First-principles data

anti-CdI2-type dititanium oxide, uniaxial strain ε = +2% along [1$\bar{1}$00] by r²SCAN -> volume per atom 12.2 Å³/atom
MgInZr8Cu2 (I4/mmm) by GGA-PBEsol -> bulk modulus K 98 GPa
Zr$_{3}$Ga (#194) by TASK -> density of states N(E) averaged over approximately E$_{F}$ ± 0.2 eV 0.760 states/eV per atom
Hf2SiO (P63/mmc), +1.5% biaxial strain in the (0001) plane by r2SCAN+SOC -> energy difference ΔE with respect to the unstrained lattice 4.788 meV/atom, mean in-plane stress (negative in compression) 3.284 GPa
TiSn$_{2}$Se$_{6}$ (#12), in the ZrSn$_{2}$Se$_{6}$ lattice by HSE (remark: doubtful) -> theoretical bandgap energy 0.50 eV
MgCu$_{4}$P$_{2}$ (#136) by SevenNet-0 (machine-learned potential) -> lowest Γ-point phonon frequency excluding acoustic modes (imaginary reported as negative) 71.37 cm⁻¹
Ni2CuAl4 (I4/mmm) by SevenNet-l3i5 (machine-learned potential) -> lowest Γ-point phonon frequency excluding acoustic modes (imaginary reported as negative) 67.28 cm⁻¹
Mg$_{6}$CuAl (#38) by HSE -> ΔE$_{f}$ 0.03 eV/atom
Sr2Ca2Zn2P2BiSb (Cm) by HSE -> volume per atom 27.1 Å³/atom
KAuSe (#63) by r²SCAN -> direction-averaged hole mass m$_{h}$ (harmonic mean) 0.810 m_0
Al$_{5}$As$_{4}$Sb (#82), uniaxial strain ε = -0.8% along [001] by r²SCAN -> energy difference ΔE with respect to the unstrained lattice 0.366 meV/atom, σ (uniaxial, tension positive) -0.601 GPa
CaLa$_{2}$ZrO$_{6}$ (#146) by r²SCAN -> ε$_{s}$ 21.0
La$_{2}$ScSnN (#123) by GGA-PBEsol -> volume per atom 23.1 Å³/atom
Sc2IrSn (P4/mmm) by LDA (remark: doubtful) -> average electron speed at the Fermi level 3.690 10⁵ m/s
Ba2RuSnO6 (P4/mmm) by r²SCAN (remark: doubtful) -> lowest Γ-point phonon frequency excluding acoustic modes (imaginary reported as negative) 97.24 cm⁻¹
GaAl$_{2}$Sb$_{3}$ (#119), at 1.5 GPa by PBEsol+D3 -> volume per atom 28.2 Å³/atom
CaZnAl (#189) by LDA -> ΔE$_{f}$ -0.33 eV/atom
HfCu2 (P6/mmm) by r2SCAN+SOC -> density of states N(E) averaged over approximately E$_{F}$ ± 0.2 eV 0.462 states/eV per atom, average electron speed at the Fermi level 4.667 10⁵ m/s
B20 cobalt monogermanide (#198) by MACE-MPA-0 (machine-learned potential) (remark: without LO-TO splitting) -> highest-frequency Γ mode without LO–TO splitting 277 cm⁻¹
TaNiSi (#216) by GGA-PBEsol -> lowest Γ-point phonon frequency excluding acoustic modes (imaginary reported as negative) 239.0 cm⁻¹, electron-phonon mass enhancement parameter λ 1.018, electron mean free path λ (300 K) 1.719 nm
NiCr$_{2}$SnO$_{6}$ (#146) by MACE-MPA-0 (machine-learned potential) -> bulk modulus K 193 GPa
Ti4N4At3Br (Fmm2), on the lattice of Hf4N4At3Br by HSE06+D3(BJ) -> theoretical lowest direct bandgap 0.252 eV
MgZrRhIn (#216) by LDA -> ΔE$_{f}$ -0.44 eV/atom
RbAlSi (#187), in the CsAlSi lattice by GGA-PBEsol -> lowest Γ-point phonon frequency excluding acoustic modes (imaginary reported as negative) 65.04 cm⁻¹
Ag$_{2}$ScInBr$_{6}$ (#146) by HSE -> theoretical bandgap energy 3.19 eV
Lu$_{2}$ScInN$_{4}$ (#123) by PET-MAD-S 1.6 (machine-learned potential) -> shear modulus (VRH average) 140.6 GPa, VRH-averaged elastic modulus E 333.9 GPa, second-order elastic constant C$_{11}$ 356.5 GPa, second-order elastic constant C$_{12}$ 87.31 GPa, second-order elastic constant C$_{13}$ 87.40 GPa, second-order elastic constant C$_{33}$ 363.0 GPa
MnCo$_{2}$Ga$_{3}$ (#123), -2.4% equibiaxial strain in (110) by r2SCAN+rVV10 -> net spin moment 0.42 Bohr magnetons per atom
Ti$_{2}$V$_{3}$Cu (#166) by MACE-MPA-0 (machine-learned potential) -> lowest Γ-point phonon frequency excluding acoustic modes (imaginary reported as negative) 99.63 cm⁻¹
Fe$_{7}$Al$_{2}$ (#164), +3.6% equibiaxial strain in (0001) by MACE-MPA-0 (machine-learned potential) -> energy difference ΔE with respect to the unstrained lattice 34.21 meV/atom, mean in-plane stress (negative in compression) 11.96 GPa
ZrPd$_{3}$Si$_{2}$ (#191) by AM05 -> density of states N(E) averaged over approximately E$_{F}$ ± 0.2 eV 0.999 states/eV per atom
aluminum thiophosphate (#82), +1.5% equibiaxial strain in (001) by OFR2 -> energy difference ΔE with respect to the unstrained lattice 0.496 meV/atom, mean in-plane stress (negative in compression) 0.319 GPa
RuRhPtAl3 (Amm2), +1.5% biaxial strain in the (001) plane by PET-OMAD-S (machine-learned potential) -> volume per atom 13.6 Å³/atom